Calculated properties

According to DFT (r2SCAN), DyNiP [P63/mmc] has a shear modulus G of 68.5 GPa, an elastic modulus of 176 GPa, a Poisson's ratio ν of 0.28, a crystallographic density Dx of 8.36 g/cm³, a hydrostatic bulk modulus of 131 GPa and a universal anisotropy index A^U of 0.23.